DFT results

strained cells' levels (r2SCAN, without spin-orbit coupling) gives Ac3InS6 (Cmc21) a conduction-band deformation potential of 1.8 eV. r2SCAN+rVV10 gives ordered Mg0.25Zn0.75O (Cm, monoclinic) a calculated density of 5.04 g/cm^3, an energy relative to competing phases of 31 meV atom⁻¹ and an atomization energy per atom of 4.26 eV per atom. r2SCAN+rVV10 gives the (101) face of Mg2Ni2Sn (Immm, orthorhombic) (no spin) a surface energy γ of 1.2 J m-2. HSE06 with spin-orbit coupling, on the junction's k-mesh predicts that SnSr2 (Pnma, orthorhombic) (plane: (1 0 0), donors: 5, acceptors: 5, bias: 0.3, permittivity: 101.0) has a calculated bandgap of the junction crystal including SOC of 0.57 eV. PBEsol+U+V gives Sr2CuTeO6 (I4/m) (element: Cu) a mean U_LR of 9.76 eV, a mean extended Hubbard parameter V for metal–ligand pairs (linear response) of 1.26 eV and a d character of the VBM (PBEsol+U+V) of 2 %. Boltzmann equation in r2SCAN gives AlLa2Te (Cmcm, orthorhombic) a ratio of coherence conductivity κc to total lattice thermal conductivity κL at room temperature (BTE with the r2SCAN functional) of 1.00 % and an average relative linewidth ⟨Γ/ω⟩ at room temperature from the r2SCAN phonon Boltzmann equation of 1.00 %. Boltzmann equation in PBEsol predicts that ceria (ceric oxide) (temperature: 300) has a PBEsol-BTE ⟨κ_lat⟩ at room temperature of 15.25 W m-1 K-1, a lattice thermal conductivity along the least conductive direction at room temperature (BTE, PBEsol) of 15.25 W m-1 K-1, a κL,max/κL,min at room temperature from the PBEsol phonon BTE of 1.00, a phonon ⟨Γ/ω⟩ at room temperature (PBEsol, BTE) of 2.09 % and a coherence fraction κC/κL at room temperature (PBEsol, BTE) of 3.12 %. In the lab, CeO2 (Fm-3m) shows a thermal conductivity of 11.5 W/(m K) (ceramic, 310.9 K, bulk density 6.20 g/cm3). r2SCAN+rVV10 gives Cd4S2SeTe (I-4, tetragonal) an incompressibility of 55 GPa. r2SCAN+DMFT at 600 K with J = 1.3 eV and a fixed double counting gives Fe2NdP2 (I4/mmm, tetragonal) (j: 1.3, double counting: fixed, bands: r2scan, kelvin: 600) a relative change in ρ at one-tenth of the assumed scattering rate of 45 % and a paramagnetic-state electron thermal conductivity at 600 K from dynamical mean-field theory of 15.5 W m-1 K-1. r2SCAN+rVV10 predicts that the (0001) surface of ScNi2In2 (P-3m1) (no spin) has a work function of 4.2 eV. r2SCAN0, of the electrons alone, at long wavelengths gives O8Ta2Zn3 (C2/c, monoclinic) a linear birefringence of 0.059 and a RI of 1.916. r2SCAN predicts that the (110) face of CTiZr (Imma, orthorhombic) has a work function of 3.6 eV.